{"formula": "NiAs-type chromium monoarsenide", "xc": "DFT-PBEsol", "length of lattice vector a [angstrom]": 3.579, "c lattice constant [angstrom]": 5.519, "calculated density [g/cm3]": 6.883, "mean nearest-neighbor separation [angstrom]": 2.485, "measured": "CrAs (B31 (MnP type), Pnma): density 6.81 g/cm³"}
{"formula": "rhombohedral Mn2P2S3Se3", "sg": "R3, no. 146", "case": "biaxially strained by +0.5% in the (0001) plane", "xc": "r2SCAN+rVV10", "out-of-plane strain normal to (0001) [%]": -0.234}